DFT results

| formula | symmetry | system | method | remark | result |
|---|---|---|---|---|---|
| clean (111) surface of iridium | - | etch step HCl(g) → Cl (on 1 Ir) + H (on 1 Ir) (HCl breaking its H-Cl bond), simulation cell with a 1.02 nm² cross-section parallel to the surface | r²SCAN+rVV10 | - | zero-point energy correction to the activation barrier, relative to the adsorbed state -0.06 eV; difference in zero-point vibrational energy between the transition state and the separated reactants -0.03 eV; zero-point energy correction to the pre-reaction adsorption energy 0.03 eV; ΔZPE of reaction (separated reactants → product) 0.03 eV |
| CO2 on Mo(110) with 7.1 preadsorbed CO per nm² | - | 1.12 nm² of surface per periodic cell | RPBE//rev-vdW-DF2 | the same calculation in rev-vdW-DF2 missed its lab check on clean surfaces | adsorption energy E_ads (negative = bound) 0.06 eV; shift in adsorption energy vs. the clean surface (positive if weaker) 0.64 eV |
| a-Si3N4 slab terminated by NH2 (4.3 nm⁻²) and NH (4.3 nm⁻²) | - | reaction N-H* + Mo(C6H6)2 → N-Mo(C6H6)(C6H6·H)*, A = 1.16 nm², P = 10 Pa | transition-state theory on r²SCAN+rVV10 | this method missed its lab check on sticking probabilities; a lower path may exist; an approximate top, which may be no true saddle; its edge-sharing tetrahedra may be unusually reactive; one patch of a glass that a learned potential made; the slab has a lower form | log10 of the attempt frequency for reaction from the adsorbed state in s⁻¹ at 250 °C 11.7; log k (base 10, k in s⁻¹) for the surface reaction from the adsorbed state at 250 °C -4.7 |
| monoclinic HfO2 | P21/c | C on O's site next to interstitial H, charge -1, at a 4-fold site of O, C1 symmetry, local vibrational mode: the 2nd highest of 2, a bend or wag of H across its bond to C | DFT-r2SCAN | - | vibrational frequency in the harmonic approximation 1101 cm-1 |
| a-InGaZnO4 at a low density of 5.53 g/cm³ | - | O atom (bonded to 1 In, 2 Ga and 2 Zn; to 2 Ga and 3 Zn without the defect; 3.49 Å from the defect) at interstitial H (charge -1; as H on metal; nearest metals Zn at 1.6 Å, Ga at 2.0 Å, Zn at 3.0 Å, Zn at 3.1 Å and In at 3.2 Å) | HSE06 on r²SCAN geometries | such values missed their lab check; a learned potential made the glass; usually not the lowest form at this charge | ¹⁷O quadrupole coupling constant (C_Q) 1.39 MHz |
| bare TiN(100) | - | surface Ti atom (bonded to 5 N, and to O of the adsorbate; level with the adsorbate-free surface's top heavy atom; one of 2 alike) beside reacted tBuCOOH (split into C5H9O2 (on Ti) and H (on Ti)), coverage 0.86 per nm² | PBEsol ΔSCF on r²SCAN+rVV10 geometries | its lab check passed, but had no case like this; other products may be lower | titanium 2p3/2 core-electron binding energy shift (ΔCEBE) from the same level in the substrate 0.34 eV |
| clean (-111)-oriented monoclinic ZrO2 surface | - | Cl atom (bonded to Zr of the surface) of reacted HCl (split into Cl (on Zr) and H (on O)), surface concentration Γ = 0.75 nm⁻² | HSE06 ΔSCF on r²SCAN+rVV10 geometries | not checked against measurements; other products may be lower | Cl 2p3/2 core-level shift (CLS) from the line of Cl bound to H in gas-phase HCl -4.13 eV |
| the gas-phase reaction TiCl4(NH3) → TiCl4 + NH3 | - | - | PBE0-D3(BJ) | not checked against measurements | bond dissociation enthalpy at 298 K 66.1 kJ/mol; reaction entropy ΔSr (298 K, 1 bar) 138 J/(mol K) |
| amorphous Ga-Zn-O with Ga:Zn = 1:2 | - | O atom (bonded to 1 Ga and 2 Zn at 1.83 to 2.01 Å), melt-quench model no. 2, without defects | r²SCAN with semicore states | such values missed their lab check; a learned potential made the glass | ¹⁷O quadrupole coupling constant (C_Q) 3.92 MHz |
| HfCp2Cl2 adsorbed on Si0.5Ge0.5(100)-(2×1), with one H on each dimer atom | - | molecular adsorption, coverage 0.82 nm⁻² | HSE06-D3//r²SCAN+rVV10 | not checked against measurements; one random arrangement of the alloy | adsorption energy (negative if bound) -0.79 eV |
| alpha-Al2O3 | R-3c | N on O's site next to a vacancy of Al, charge -1, spin 1/2, about C1 symmetry, nucleus: N with 1 O at 1.42 Å and 2 Al at 2.00 to 2.01 Å, part of the defect and with the most spin | r²SCAN on HSE06 geometries | - | ¹⁴N nuclear quadrupole coupling constant -7.49 MHz; ∫(ρ↑ − ρ↓) dV over the atom's Voronoi cell 0.824 electrons |
| gas-phase reaction Al(C2H5)2Cl → Al(C2H5)2 + Cl | - | - | RPBE//PBE0-D3(BJ) | not checked against measurements | reaction enthalpy at 298 K 468.9 kJ/mol |
| palladium interstitial in amorphous Ta50Si20N30 | - | relaxed from the largest voids, site-averaged | DFT-r2SCAN | not checked against measurements; a learned potential made the glass; the glass settled further at some sites | solution energy referenced to bulk Pd -0.19 eV |
| bulk crystalline GaF3 | R-3c | etch reaction GaF3(s) + CH3OH(g) → GaF2(OCH3)(g) + HF(g) | r²SCAN+rVV10 | - | ΔE_rxn per atom removed (overall reaction) 3.13 eV |
| amorphous SiO2 with 4.1×10¹⁴ OH/cm² | - | inhibitor layer of butanethiol (bound by BuSH + OH* → C4H9S* + H2O), cell footprint 1.45 nm² | HSE06-D3(BJ)//r²SCAN+rVV10 | r2SCAN+rVV10 missed its lab check on layers' densities and losses; one patch of a glass that a learned potential made; the slab has a lower form; this layer may not form | reaction energy per added molecule from 0 to 0.7 per nm² 0.06 eV; reaction energy per added molecule from 0.7 to 1.4 per nm² 0.20 eV; reaction energy per added molecule from 1.4 to 2.1 per nm² 0.10 eV; reaction energy per added molecule from 2.1 to 2.8 per nm² 0.09 eV |
| Cl/Si(100)-(2×1) (1 ML, one Cl per dimer atom) | - | C atom (in C2H6Al; bonded to 3 H and Al; one of 2 alike) of reacted AlMe3 (split into C2H6AlCl (with Cl from the slab, with no bond to the surface) and CH3 (on Si)), surface concentration Γ = 0.85 nm⁻² | r²SCAN on r²SCAN+rVV10 geometries | other products may be lower | ground-state Bader charge of C -0.70 e; Bader atomic charge q(C) in the core-hole final state, hole charge counted -1.39 e; gain in QTAIM electron population of the adsorbate due to the core hole (exaggerates the charge transfer) 0.14 |
| aqueous [InCl2(OH)(H2O)3] | - | octahedral, singlet | B3LYP-D4/C-PCM with no outer waters | - | shortest In–Cl bond length 2.459 Å; length of the longest indium–chlorine bond 2.473 Å; In–OOH distance 2.075 Å; shortest In–O(aqua) bond length 2.328 Å; greatest indium–oxygen bond length to an aqua ligand 2.378 Å |
| an isolated pair of neutral S and Mo atoms | - | lowest electronic state found | scalar-relativistic r²SCAN | - | highest occupied molecular orbital energy at a separation of 0.5 Å -3.93 eV; highest occupied molecular orbital energy at a separation of 0.6 Å -4.27 eV; highest occupied molecular orbital energy at a separation of 0.7 Å -4.17 eV; highest occupied molecular orbital energy at a separation of 0.8 Å -4.14 eV; highest occupied molecular orbital energy at a separation of 0.9 Å -3.99 eV; highest occupied molecular orbital energy at a separation of 1 Å -3.93 eV |
| hexagonal SiC (silicon carbide) | P63mc, no. 186 | 4H, uniaxial compressive stress along [10-10] | RPBE | - | true stress in compression at 12% strain 56.4 GPa; true stress in compression at 14% strain 63.5 GPa; true stress in compression at 16% strain 66.3 GPa; true stress in compression at 16.8% strain 66.9 GPa; true stress in compression at 18% strain 66.6 GPa |
| sinoite (disilicon dinitride oxide) | - | interstitial H atom, charge -1, atom: O with 2 Si at 1.61 to 1.66 Å, 2.2 Å from the defect | DFT-r2SCAN | - | ground-state Bader charge of O -1.64 e; change in O Bader charge relative to the perfect crystal 0.00 e |
| Ru(butadiene)(ethylbenzene)/(CH3)3CNH2 thermal ALD process for Ru on Ru(0001) | - | doses: 10 Pa for 2 s then 100 Pa for 10 s, with 5 s purges, PhEt: ethylbenzene | a mean-field microkinetic model on rev-vdW-DF2 (worse than guessing on published processes) | this model missed its lab check; the precursor already loosens a ligand as it lands; the model has no sink for the precursor's carbon, so any that stays limits growth; no growth of Ru, with solid C favoured; that may be false, as this functional puts deposition too far uphill; may be a numerical spike | net growth per cycle of ruthenium at a deposition temperature of 300 °C 0.00 atoms/nm² |
| aqueous cleavage of the Zn-O bond of Zn(OH)(H2O)2-OSn(OH)3 (a cluster model of an oxide of In, Ga, Zn or Sn, such as IGZO or ITO) by H2O2 (keeping its O-O bond) | - | 3 extra explicit H2O, [etchant] = 1 M, incoming ligand coordinates to the metal first | ωB97M-V/C-PCM//B3LYP-D4 | this method missed its lab check; includes the metal's uptake of water; the metal may hold too few waters; forms with a further bridge, which can be much lower, were left out | Gibbs energy change ΔG for forming the prereaction complex from the separated reactants at 25 °C -76.6 kJ/mol; Gibbs free energy change at 25 °C from the separated reactants to transition state 1 (Zn-O bond-forming step) -67.2 kJ/mol; Gibbs free energy change from the separated reactants to the bond-intact intermediate bearing a new non-water ligand on the metal center at 25 °C -64.1 kJ/mol; Gibbs energy of the second transition state relative to the separated reactants (2 Zn-O bonds break, 25 °C) -57.2 kJ/mol; Gibbs free energy of the product complex relative to the separated reactants at 25 °C -47.2 kJ/mol |
| PtCl2(CO)2/SiH4/H2 thermal ALD process for PtSi on Si-terminated PtSi(011) (b < a < c) | - | doses: 10 Pa for 2 s then 100 Pa for 10 s then 100 Pa for 10 s, with 5 s purges | a mean-field microkinetic model on r²SCAN+rVV10//rev-vdW-DF2 (worse than guessing on published processes) | this model missed its lab check; growth from the precursor alone may be false; the model has no sink for the precursor's carbon, so any that stays limits growth; some by-products' volatility is assumed; saturation is unsure, as dense layers rebuild the surface; self-limited growth, with solid SiC favoured | net growth per cycle of platinum at a deposition temperature of 300 °C 4.2 atoms/nm²; net growth per cycle of silicon at a deposition temperature of 300 °C 4.2 atoms/nm² |
| bilayer of a-Al2O3 on top of a-InGaZnO4 | - | mean line of the regular Zn atoms inside the amorphous InGaZnO4 in a stack | r²SCAN ΔSCF on HSE06 geometries | one small model of the interface | Zn 2p3/2 core-electron binding energy (CEBE) relative to Ev of amorphous InGaZnO4, after one-point calibration to experiment 1019.77 eV |
| α-germanium telluride | R3m, no. 160 | interstitial Co atom | r²SCAN+rVV10 with HSE06 band edges | a lower state may be missing; spin-orbit coupling matters here, and is left out; less sure for a partly filled d or f shell; this method missed its lab check | (+/-) CTL above the VBM 0.40 eV; (+/-) CTL below the CBM 0.32 eV |
| amorphous SiN:H containing 20 at.% hydrogen (modeled as Si44N62H26) | - | one Kr atom, lowest-energy solute site in one amorphous cell, centred 2.15 Å from the nearest atom of the solute-free host, minimum solute–host separation r(Kr–H) = 2.34 Å | rev-vdW-DF2 on r²SCAN+rVV10 geometries | not checked against measurements; the glass is a bond-switching model | E(host + dissolved gas) − E(host) − E(free gas) 0.83 eV |
| gas-phase dissociative electron attachment e⁻ + PH2Ph → PH2⁻ + Ph | - | - | ωB97M-V//ωB97X-D3(BJ) | not checked against measurements | 0 K thermochemical threshold energy 2.31 eV |
| the gas-phase dissociative ionization e⁻ + IrMe(CO)2 → Ir(CO)2⁺ + CH3 + 2 e⁻ | - | - | CCSD(T)//ωB97X-D3(BJ) | not checked against measurements; a ground state's spin is unsure | 0 K thermochemical threshold energy 10.80 eV |
| a-In–Ga–Zn–O with cation ratio In:Ga:Zn = 1:1:4 | - | O atom (bonded to 1 In and 3 Zn at 1.90 to 2.33 Å), melt-quench model no. 3, without defects | DFT-r2SCAN | such values missed their lab check; a learned potential made the glass | ¹⁷O quadrupole coupling constant (C_Q) -0.97 MHz; EFG asymmetry parameter η 0.59 |
| amorphous phase of TiO2 | - | one Ne atom, lowest-energy solute site in one amorphous cell, centred 2.33 Å from the nearest atom of the solute-free host, minimum solute–host separation r(Ne–O) = 2.44 Å | PBE0-D3(BJ) on r²SCAN+rVV10 geometries | not checked against measurements; a learned potential made the glass | E(host + dissolved gas) − E(host) − E(free gas) 0.35 eV |
| monoclinic YAl3N4 | Cm, no. 8 | Ga replacing Y, chemically ordered alloy | DFT-r2SCAN | - | net atomic charge of Ga from Bader analysis, defect charge state +2 1.52 e; net atomic charge of Ga from Bader analysis, defect charge state 0 1.62 e |
| gas-phase reaction Ni(CO)3(PEt3) → Ni(CO)2(PEt3) + CO | - | - | r²SCAN-D4//PBE0-D3(BJ) | this method missed its lab check | bond dissociation enthalpy at 298 K 159.4 kJ/mol |